First-principles data

DFT (LDA) run on BC8 Ge(110), slab thickness 9.8 Å, H-passivated (remark: doubtful: it includes the strain energy of another functional's geometry) finished: excess energy per unit surface area vs. the bulk and free H2 molecules = 0.134 J/m2
SevenNet-l3i5 (machine-learned potential) run on zinc blende SiGe(110), slab thickness 6.0 Å, H-passivated finished: excess energy per unit surface area vs. the bulk and free H2 molecules = 0.279 J/m2